Calculated properties

RuCa3LiO6 (space group R-3c) was studied in r2SCAN, where its valence-band separation E_v1 − E_v2 within the VBM spin channel equals 0.00 eV.
C20H10F2N2O2 (space group P21/c) was studied in r²SCAN+rVV10, where its N NQCC (absolute value) equals 3.18 MHz, its highest-frequency N NQR line equals 2.78 MHz, its V_zz at the F nucleus equals 27.3 ×10²¹ V/m² and its asymmetry parameter η of the F EFG tensor equals 0.13.